Computed values

[r2SCAN+rVV10 shifted to the HSE06 gap] K4MgCl6 [#167]: RI at 589 nm (polarization ⊥ c) = 1.61, refractive index at 589 nm for light polarized along c = 1.62
[r2SCAN+U] K2CaCoF6 [#10]: electron effective mass mn* (density of states) = 28 m_e, conduction band effective density of states Nc at room temperature = 3.8e+21 cm^-3, energy difference from the first conduction band to the next with the same spin = 0.65 eV, hole DOS effective mass = 24 m_e, VB effective density of states at room temperature = 2.9e+21 cm^-3, spacing between the uppermost valence band and the next one of like spin = 0.05 eV
[r2SCAN+rVV10] CsRb2Bi2Br9 [#164]: effective mass of holes in the a–b plane = 2.5 m_e, mh* along c = 0.56 m_e
[r²SCAN] Ta4W3 [#166]: Im ε_inter at ħω = 0.5 eV = 41, Im ε_inter at ħω = 0.75 eV = 16, Im ε_inter at ħω = 1 eV = 14, Im ε_inter at ħω = 1.25 eV = 14, Im ε_inter at ħω = 1.5 eV = 17, Im ε_inter at ħω = 2 eV = 21